- Cu2GeSTe2 (space group Imm2), +1.5% [001] uniaxial strain: PET-OMat-S (machine-learned potential) volume 24.5 Å³ per atom
- Ba4Cd2Sb3P (space group Cm): HSE06 volume 36.3 Å³ per atom